GGA-PBE predicts that a neutral Ge vacancy defect (Vac_{Ge}) in trigonal GeSi2C3 (space group P3m1, #156) (24 atoms/cell) has a mean outward displacement of first-shell atoms from the defect site of 0.167 Å and a maximum host-atom displacement of 0.182 Å.
r2SCAN+D3(BJ) predicts that Pb incorporated on the In sublattice (Pb_{In}) in a sheet of indium monotelluride (InTe) (with 25% lead) (remark: doubtful: the k-mesh, or the interpolation on it, may be too coarse) has a workfunction of 4.55 eV.
HSE06@PBE gives the (110) surface of GeO2 (space group C2221) (13.2 Å film) an ionization potential (IP) of 8.30 eV.
GGA-PBE gives a (110)-oriented surface of tetragonal Co-Ni-Al compound CoNiAl2 (space group P4/mmm, #123) (6.0 Å thick) a density of electronic states g(E) within roughly 0.2 eV on either side of the Fermi level of 0.657 states/eV per atom.